We ran DFT (r2SCAN) on Mo3V (space group Fm-3m) (at a pressure of 5 GPa) and found that its bulk modulus is 276 GPa. We ran r2SCAN+D3(BJ) on SnTeSe4 (space group C2/m) and found that its bulk modulus is 31 GPa. We ran DFT (r2SCAN) on ZnCd3S2Te2 (space group R3m) and found that its bulk modulus is 51 GPa. We ran DFT (PBEsol) on AlPdAg2Sc4 (space group R-3m) and found that its bulk modulus is 96 GPa. Experimentally, unstrained CdO (monteponite, Fm-3m) has a bulk modulus of 148 GPa (isothermal). We ran rev-vdW-DF2 on cadmium oxide (space group P3221) (using the HgO cell parameters) (remark: doubtful: a control may not isolate what it is meant to, or may not be quite as described) and found that its bulk modulus is 57 GPa. When Li5PO5 (space group C2/m) is calculated with MACE-MPA-0 (machine-learned potential), the bulk modulus is 98 GPa. We ran PET-OMAD-S (machine-learned potential) on Al4Ga2N3As3 (space group Cm) (remark: doubtful: this method may have relaxed the cell to another structure than the given one) and found that its bulk modulus is 68 GPa. When In3Zr2Sc (space group Cmmm) is calculated with MACE-MPA-0 (machine-learned potential), the bulk modulus is 86 GPa. We ran DFT (PBEsol) on UCuP2 (space group P4/nmm) and found that its bulk modulus is 136 GPa. We ran DFT (PBEsol) on CuIn2PSe2 (space group I-4m2) and found that its bulk modulus is 64 GPa. We ran PET-OMat-S (machine-learned potential) on GaAlZnPtSc4 (space group R3m) and found that its bulk modulus is 86 GPa. We ran PET-OMat-S+D3(BJ) (machine-learned potential) on PbSr3S4 (space group P4/mmm) and found that its bulk modulus is 53 GPa.